When SnTiN2 [No. 166] is calculated with DFT-PBEsol, the volume is 12.0 Å³ per atom.

When InBPSb [R3m] is calculated with DFT (r2SCAN), the elastic constant C13 is 34.48 GPa, the elastic constant C33 is 189.4 GPa, the elastic constant C44 is 39.82 GPa, the Poisson's ratio (Hill average) is 0.236, the Vickers hardness (empirical estimate) is 7.416 GPa and the longitudinal speed of sound in a polycrystal is 5.190 km/s.

When Si4GeC3 [No. 215] is calculated with DFT-PBEsol (remark: doubtful), the density of states within about 0.2 eV of the Fermi level is 0.124 states/eV per atom.

When vanadyl molybdate (VMoO5) [No. 107] is calculated with revTPSS, the density of states within about 0.2 eV of the Fermi level is 0.285 states/eV per atom.